Computed values

According to r2SCAN, Co₄HfB [P6/mmm, no. 191] has a N(EF) with SOC of 0.98 per eV per atom and a cohesion energy calculated with SO coupling of 5.35 eV atom⁻¹.
At the r2SCAN+U level, CrAlF₆ [R3̄, no. 148] shows a magnetic moment per atom of 0.38 μB/atom.
According to r2SCAN, PtTaGe [Pnma, no. 62] has an absorptive part of the interband relative permittivity at 0.5 eV of 56, an absorptive part of the interband relative permittivity at 0.75 eV of 28, an absorptive part of the interband relative permittivity at 1 eV of 24, an absorptive part of the interband relative permittivity at 1.25 eV of 21, an absorptive part of the interband relative permittivity at 1.5 eV of 25 and an absorptive part of the interband relative permittivity at 2 eV of 17.
According to r2SCAN, Ni3ZnAl2 [P4/mmm] has a heat of formation of -0.54 eV atom⁻¹.
At the r2SCAN level, GaPtRuNb [I4̄m2, no. 119] shows a Ru quadrupolar coupling magnitude of 24.2 MHz, a highest pure quadrupole resonance frequency of ruthenium of 7.25 MHz, a Vzz at the Ga nucleus of 3.29 ×10²¹ V/m², a η of the EFG at Ga of 0.00, a Ga quadrupolar coupling magnitude of 13.6 MHz and a highest pure quadrupole resonance frequency of gallium of 6.81 MHz.
According to r2SCAN, HoLiO₂ [P2₁/c, no. 14] has an elastic stiffness C46 of -0.5 GPa.
According to r2SCAN+rVV10, PaBiS₄ [P2/m, no. 10] has a CB effective mass mn* within the layers of 1.8 m₀, a m*_DOS (electrons) of 6.1 m₀, a conduction-band effective DOS at 300 K of 3.8e+20 cm⁻³, a gap to the next-higher conduction band of 0.08 eV, a mh* of 0.88 m₀ and an effective mass of holes within the layers of 0.63 m₀.
At the r2SCAN level, YMg11In [C2/m] shows a B0 of 43 GPa.
According to r2SCAN, GaAu₂Sr [Pnma, no. 62] has a 400–700 nm absorption cross section per volume of a sphere in water in the small-particle limit of 19 μm²/μm³ and a 700–1350 nm absorption cross section per volume of a sphere in water in the small-particle limit of 4.9 μm²/μm³.
According to r2SCAN, Pd₄Ni₂As₃ [Amm2, no. 38] (remark: metallic, and in good metals electrons carry most of the heat) has a Pugh's ductility index (B/G) of 7.00, a speed of longitudinal sound waves of 4.34 km s⁻¹, a shear sound velocity of 1.50 km s⁻¹, an average elastic wave velocity vm of 1.71 km s⁻¹, a θD of 209 K and a minimum lattice thermal conductivity κ_min of 0.69 W/m·K.
At the r2SCAN level, In₂Cu₉Mg [R3̄m, no. 166] shows an In quadrupolar coupling magnitude of 50.9 MHz and a highest pure quadrupole resonance frequency of indium of 8.48 MHz.
At the r2SCAN level, Co₄Zr₄Y₅ [I4/m, no. 87] shows a Co quadrupolar coupling magnitude of 32.3 MHz and a highest pure quadrupole resonance frequency of cobalt of 6.91 MHz.
According to r2SCAN+U, W₂AlCoO₈ [P1̄, no. 2] has an elastic stiffness C45 of 10.3 GPa, an elastic stiffness C46 of -0.7 GPa and an elastic stiffness C56 of -4.5 GPa.
At the r2SCAN level, TaZrScO₆ [P4₂nm, no. 102] shows a heat of formation of -3.53 eV atom⁻¹.
According to r2SCAN+rVV10, C₈H₁₀N₄Se₂ [C2/c, no. 15] has an elastic stiffness C11 of 21.1 GPa, an elastic stiffness C12 of 6.5 GPa, an elastic stiffness C13 of 5.0 GPa, an elastic stiffness C22 of 21.1 GPa, an elastic stiffness C23 of 10.9 GPa and an elastic stiffness C33 of 37.3 GPa.
According to r2SCAN, PtIr₃Ge₄ [Pm, no. 6] has a calculated Eg of 0.00 eV.
According to r2SCAN, RuNiFeNb [Pmmm, no. 47] has a B0 of 218 GPa.
At the r2SCAN+rVV10 level, C₅H₁₀CuO₆ [P2₁, no. 4] shows a magnetization of 0.065 T.
According to r2SCAN, Al₃ZnPt₄ [I4/mmm, no. 139] has a ħω_p (intraband, unscreened) of 6.92 eV, an unscreened plasma energy (minimum over polarisation directions) of 5.65 eV, an energy of the lowest-lying plasmon of 19.15 eV, a quasi-static Q_LSPR (−ε1/ε2) at 633 nm of 0.18, a percentage of solar radiation absorbed by an opaque slab of 37 % and a visible transmittance T_vis at a film thickness of 10 nm of 38 %.
At the r2SCAN with spin–orbit coupling level, RbInBr2 [P4/mmm] shows a valence-band spin splitting Δv of 0.00 meV, a VB spin-splitting coefficient α of 0.00 eV Å, a conduction band spin-splitting energy of 0.00 meV and a spin-splitting parameter α of the conduction band of 0.00 eV Å.
According to r2SCAN+rVV10, Nb₂TaTe₆ [C2/m, no. 12] has a Ta 5d PDOS at EF (states/eV/Ta atom) of 0.70, a Nb 4d PDOS at EF (states/eV/Nb atom) of 0.57, a Te 5s PDOS at EF (states/eV/Te atom) of 0.010 and a Te 5p PDOS at EF (states/eV/Te atom) of 0.20.
At the r2SCAN level, PtZnAc₂O₆ [P2₁/c, no. 14] shows a number of electrons in occupied 5f states per Ac atom of 0.4, an occupied Ac 5f band center relative to the valence band maximum of -3.05 eV, a number of electrons in occupied 2p states per O atom of 4.9 and an occupied O 2p band center relative to the valence band maximum of -2.88 eV.
At the r2SCAN level, LaPtCu4 [F-43m] shows a Vzz at the La nucleus of 0.00 ×10²¹ V/m², a Vzz at the Pt nucleus of 0.00 ×10²¹ V/m², a Vzz at the Cu nucleus of -3.39 ×10²¹ V/m², a η of the EFG at Cu of 0.00, a Cu quadrupolar coupling magnitude of 18.0 MHz and a highest pure quadrupole resonance frequency of copper of 9.02 MHz.
At the r2SCAN+rVV10 level, Ba₇Sb₄O [C2/m, no. 12] shows a band-gap shift per unit pressure of -51.5 meV/GPa, a calculated band gap volume deformation potential of 1.27 eV, a calculated volume deformation potential of the minimum direct band gap of 1.31 eV and a K of 24.6 GPa.
According to r2SCAN, IrFe₄Ta [F4̄3m, no. 216] has a reflectance at 450 nm of 58 %, a reflectance at 550 nm of 60 %, a reflectance at 633 nm of 60 % and a reflectance at 650 nm of 60 %.
According to r2SCAN+rVV10, Y₆CS₂ [C2/m, no. 12] has a rigidity modulus of 30.0 GPa, a Young's modulus (Y) of 77.7 GPa, a Poisson's ratio σ of 0.29, a crystal density of 4.51 g/cc, a K of 62.8 GPa and an A^U of 1.5.
At the r2SCAN level, TaNi2Pt [I-4m2] shows a calculated Eg of 0.00 eV.
According to r2SCAN, Pt₂CoV [P4/mmm, no. 123] has a spectral extent of optical hyperbolicity of 0.00 eV and an average interband dielectric loss factor ε″ over the 800–2500 nm band of 32.
According to r2SCAN, Ir₂La₃Si₄ [C2/m, no. 12] has a B0 of 102 GPa.
According to r2SCAN, WTi₂Ge₆ [C222, no. 21] has a B0 of 146 GPa.
At the r2SCAN level, PbNa₃K₂ [R3̄m, no. 166] shows a worst-axis ρ0λ of 60.4 ×10⁻¹⁶ Ω m².
At the r2SCAN level, Pt₂NiY [P4/mmm, no. 123] shows a rigidity modulus of 75.0 GPa, a Young's modulus (Y) of 196 GPa, a Poisson's ratio σ of 0.30, a crystal density of 13.7 g/cc, a K of 166 GPa and an A^U of 0.20.